DFT results

r2SCAN meta-GGA gives a (11-20)-oriented N7Si4SrY surface [P63mc] (top layer N (out of SiN2), then SiN (out of SiN2) and SrYSi2N3) a surface energy of 1.82 J/m².

r2SCAN+rVV10 predicts that a (11-20)-oriented Cu3SeTaTe3 surface [R3m] (top layer Te, then a half layer of Cu and CuTaTeSe) has a surface energy of 0.69 J/m².